Calculated properties

Au2 Ba1 La1 (space group Pmn2_1, #31) by r2SCAN meta-GGA => plasma frequency 2.82 eV, root-mean-square Fermi velocity 3.29 ×10⁵ m/s, ρ·λ 22.8 ×10⁻¹⁶ Ω m², lowest Drude plasma frequency 2.53 eV, largest principal plasma frequency 3.11 eV, best-axis ρλ 19.7 ×10⁻¹⁶ Ω m²
Cu1 In3 Zr2 (space group Cm, #8) by r2SCAN meta-GGA => ε1 at 633 nm 5.6, optical dielectric constant (imaginary part, 633 nm) 17
TiIrSi (space group Pnma) by r2SCAN meta-GGA => ε2 at 3 eV excluding the intraband (Drude) term 16, ε2 at 5 eV excluding the intraband (Drude) term 11
Mg2ZnSn2 (space group Ibam) by r2SCAN meta-GGA => ε1 at 633 nm 4.4, optical dielectric constant (imaginary part, 633 nm) 26
V11Pt (space group Immm) by r2SCAN meta-GGA => modulus of elasticity in shear 59.6 GPa, tensile modulus 163 GPa, Poisson's ratio 0.37, calculated density 7.86 g/cm3, K 208 GPa, AU 0.61
C11H16N2O6Zn (space group P1, #1) by r2SCAN+rVV10 => elastic modulus c45 6.9 GPa, elastic modulus c46 3.4 GPa, elastic modulus c56 2.2 GPa
MgNi2Zn3 (space group P6/mmm) by r2SCAN meta-GGA => small-sphere absorption in water over the 400–700 nm range 18 μm²/μm³, small-sphere absorption in water over the 700–1350 nm range 6.1 μm²/μm³
Bi1 Pt7 (space group Fm-3m, #225) by r2SCAN meta-GGA => Bader partial charge averaged over Pt sites -0.17 e, Bader partial charge averaged over Bi sites 1.16 e
Ir3 Rh1 Sc4 (space group I4/mmm, #139) by r2SCAN meta-GGA => Bader volume averaged over Sc sites 9.6 Å3, Bader volume averaged over Rh sites 21.4 Å3, Bader volume averaged over Ir sites 24.3 Å3
Cu3 Ge1 Zn1 (space group P-1, #2) by r2SCAN meta-GGA => volume 13 Å³/atom
Au2 Sr1 Zn6 (space group P4/mmm, #123) by r2SCAN meta-GGA => Bader partial charge averaged over Sr sites 1.44 e, Bader partial charge averaged over Au sites -0.99 e, Bader partial charge averaged over Zn sites 0.09 e
Ag2 Au1 Ga1 (space group P4/mmm, #123) by r2SCAN meta-GGA => Ag–Ag nearest-neighbor distance 2.81 Å, distance between the nearest gold and gallium atoms 2.81 Å
FeCu3Zn4 (space group P4/mmm) by r2SCAN meta-GGA => elastic modulus c11 220 GPa, elastic modulus c12 59.8 GPa, elastic modulus c13 123 GPa, elastic modulus c33 156 GPa, elastic modulus c44 88.5 GPa, elastic modulus c66 22.1 GPa
K1 Mg2 N4 Re1 (space group Pmn2_1, #31) by r2SCAN meta-GGA => magnitude of e²qQ/h at the Mg site 6.49 MHz, highest-frequency Mg NQR line 1.94 MHz, principal EFG component Vzz at the Re site -20.1 ×10²¹ V/m², Re-site field-gradient asymmetry parameter 0.33, magnitude of e²qQ/h at the Re site 945 MHz, highest-frequency Re NQR line 278 MHz
Pd2 Pt4 Sn1 (space group P1, #1) by r2SCAN meta-GGA => Sn 5p orbital occupancy per atom 2.5, normalized first moment of the occupied Sn 5p projected density of states about EF -4.83 eV
Ba1 Pd1 Rh1 Sb2 (space group P4/nmm, #129) by r2SCAN meta-GGA => ε2 at 3 eV excluding the intraband (Drude) term 7.0, ε2 at 5 eV excluding the intraband (Drude) term 8.0